Formula  Symmetry  Case  Functional  Remark  γ_surf [J/m²]
cubic HfCo₂Be  #225  (210) surface  DFT-r2SCAN  -  2.3
orthorhombic Ti₃BO  #62  (101) surface  DFT-PBEsol  -  2.6
Cs15Au16  Pmm2  (001) surface  DFT-r2SCAN  -  0.1
tetragonal Tl₂BaGeTe₄  #121  (100) surface  DFT-r2SCAN  -  0.2
cubic Sm₂Nb₂O₇  #227  (111) surface  DFT-r2SCAN  -  0.9
InSn3Sb  Imma  (001) surface  r²SCAN+rVV10  -  0.6
rhombohedral Hf₃O  #167  (101̄0) surface  DFT-r2SCAN  -  2.1
tetragonal Ni₉Sn  #123  (001) surface  DFT-PBEsol  -  1.9
orthorhombic NaIn₃  #62  (100) surface  DFT-r2SCAN  -  0.4
LuCoC  P21/c  (100) surface, no spin  DFT-PBEsol  -  1.3
cubic PtBe  #198  (201) surface  DFT-r2SCAN  -  1.9
orthorhombic ZrMoN₂  #62  (112) surface  DFT-r2SCAN  -  2.0
ScCd2Sn  P4/mmm  (111) surface  r²SCAN+rVV10  -  1.1
monoclinic VO  #12  (010) surface  DFT-r2SCAN  -  1.3
monoclinic CoGe  #14  (012) surface  DFT-r2SCAN  -  1.1
ZrFe2Ge2  I4/mmm  (103) surface  DFT-r2SCAN  -  1.2
tetragonal Sc₂PtAl  #123  (001) surface  DFT-r2SCAN  -  1.6
orthorhombic NiPt  #51  (001) surface  DFT-r2SCAN  -  1.8
orthorhombic KNaAg₂(NO₃)₂F₂  #44  (130) surface  DFT-r2SCAN  perhaps lowered by a distortion  0.2
hexagonal Na₆Cd₂O₂(O₂)₃  #187  (101̄0) surface  r²SCAN+rVV10  may be polar  0.9
FrNdCdPo2Te  Cmcm  (010) surface  r²SCAN+rVV10  may be polar  0.4
Cr₂GeC MAX phase  -  (101̄1) surface  DFT-r2SCAN  -  1.7
spinel ZnCr₂S₄  #227  (310) surface  DFT-r2SCAN  -  1.0
Ca5Sb3  P63/mcm  (10-12) surface  r²SCAN+rVV10  -  0.7